DFT (r2SCAN) gives triclinic ordered Hf0.5Ti2.5N2 in P-1 a N(E) within ~0.4 eV of E_F of 0.513 states/eV per atom.

r2SCAN+D3(BJ)+SOC gives Sb replacing Ge (site 2 of 5) in triclinic Sn2Ge5 in P-1 (1 in 20) a N(E) within ~0.4 eV of E_F of 0.163 states/eV per atom.

HSEsol gives a neutral Zn antisite on the Au site (next to 1 Au and 11 Zn) in orthorhombic Au3Zn13 in Amm2 (32-atom cell) a N(E) within ~0.4 eV of E_F of 0.260 states/eV per atom.

r2SCAN+SOC gives tetragonal Ti2IrPtCu2Al2 in P-4m2 a N(E) within ~0.4 eV of E_F of 0.501 states/eV per atom.